formula; system; theory; remark; result
the aqueous cleavage of the Ge-O bond of GeF3-OSi(OH)3 (a cluster model of a silicate of Ge) by water; 3 further explicit waters, in pure water, associative path; PBE0-D3(BJ)/SMD//B3LYP-D4; "this method missed its lab check; in ωB97M-V/SMD it lies below a neighboring minimum, so is no barrier from that side"; relative Gibbs energy of TS4 (hydrogen transfer, 25 °C, separated reactants taken as zero) -17.0 kJ mol⁻¹
the aqueous cleavage of the Si-N bond of SiF3-NHSi(NH2)3 (a cluster model of silicon nitride) by OH⁻; 3 further explicit waters, etchant at 1 mol/L, associative path; PBE0-D3(BJ)/SMD//B3LYP-D4; this method missed its lab check; "free energy of the Si–N bond-breaking transition state TS4 relative to the isolated reactants at 25 °C -27.1 kJ mol⁻¹; G(product complex) − G(separated reactants) at 25 °C -84.3 kJ mol⁻¹"
cleavage of the Sn–O bond by H3PO4 in water for the Sn(OH)3-OSn(OH)3 cluster model of SnO2; 1 M etchant, no further explicit water, pathway beginning with the metal binding the incoming group; ωB97M-V/C-PCM//B3LYP-D4; "this method missed its lab check; in ωB97M-V/SMD it lies below a neighboring minimum, so is no barrier from that side; includes the metal's uptake of water; the metal may hold too few waters; forms with a further bridge, which can be much lower, were left out"; free energy of the Sn–O bond-breaking transition state TS4 relative to the isolated reactants at 25 °C -0.3 kJ mol⁻¹
silicon nitride wet-etch step in which aqueous H3O⁺ breaks the Si-N bond of the model cluster SiF3-N(SiH3)2 by acid hydrolysis; plus 2 explicit H2O, etchant conc. 1 M, proceeding associatively; PBE0-D3(BJ)/SMD//B3LYP-D4; this method missed its lab check; "free energy of the Si–N bond-breaking transition state TS4 relative to the isolated reactants at 25 °C 44.0 kJ mol⁻¹; G(product complex) − G(separated reactants) at 25 °C -10.2 kJ mol⁻¹"
the aqueous cleavage of the Si-O bond of Si(OH)2F-OSi(OH)3 (a cluster model of SiO2) by acid hydrolysis with H3O⁺; 1 further explicit water, etchant at 1 mol/L, associative path; PBE0-D3(BJ)/SMD//B3LYP-D4; "this method missed its lab check; no saddle was found, so a constrained structure stands in for it; in ωB97M-V/SMD it lies below a neighboring minimum, so is no barrier from that side; with so few waters the separated reactants lie too high, so the etchant seems too reactive"; free energy of the Si–O bond-breaking transition state TS4 relative to the isolated reactants at 25 °C 89.9 kJ mol⁻¹
the aqueous cleavage of the Si-O bond of Si(OSiH3)3-OH (a cluster model of SiO2) by NH3; 3 further explicit waters, etchant at 1 mol/L, associative path; LC-ωPBE-D3(BJ)/SMD//B3LYP-D4; this method missed its lab check; "free energy of the Si–O bond-breaking transition state TS4 relative to the isolated reactants at 25 °C 100.4 kJ mol⁻¹; G(product complex) − G(separated reactants) at 25 °C 73.5 kJ mol⁻¹"
aqueous Si-O bond cleavage of SiF3-OAl(OH)3⁻ (Al silicate cluster model) by H3PO4; plus 3 explicit H2O, etchant conc. 1 M, proceeding associatively; PBE0-D3(BJ)/SMD//B3LYP-D4; "this method missed its lab check; includes the metal's uptake of water; the metal may hold too few waters; forms with a further bridge, which can be much lower, were left out"; "relative Gibbs energy of TS4 (hydrogen transfer, 25 °C, separated reactants taken as zero) -0.9 kJ mol⁻¹; ΔG(separated reactants → adduct Int4) at 25 °C -1.8 kJ mol⁻¹; free-energy difference at 25 °C (fifth transition state, with Si–O cleavage, minus separated reactants) 28.6 kJ mol⁻¹; G(product complex) − G(separated reactants) at 25 °C -7.9 kJ mol⁻¹"